Simulation summary

RPBE at r2SCAN's lattice run on C (carbon) [Fd-3m], (O_C–N_C) defect complex, +1 charge state, C_3v configuration finished: mean distance from N to 3 C neighbours (for the defect's N) = 1.457 Å, mean distance from O to 3 C neighbours (for the defect's O) = 1.518 Å